Crystal	Symmetry	Case	Functional	Result	measured
S	Cmcm	at 6 GPa	HSE06+D3	lattice constant a 8.847 Å; lattice constant b 4.747 Å; lattice constant c 3.697 Å; density 2.743 g/cm³; mean distance to the nearest neighbour 1.851 Å; shortest distance from S to its first shell of neighbours 1.851 Å	S (octahedral (orthorhombic), Fddd) at ambient pressure: density 2.07 g/cm³ (273 K)
Pd6Se	R-3m	ε_[1-100] = +2%, uniaxial	r2SCAN meta-GGA	lattice constant a 4.480 Å; lattice constant c 19.00 Å; density 11.06 g/cm³; mean distance to the nearest neighbour 2.632 Å; shortest distance from Pd to its first shell of neighbours 2.560 Å; longest distance from Pd to its first shell of neighbours 3.272 Å	-